First-principles data

1. elemental tantalum [Im-3m, #229]: rSCAN density of states within about 0.2 eV of the Fermi level 1.262 states/eV per atom, mean Fermi velocity 6.176 10⁵ m/s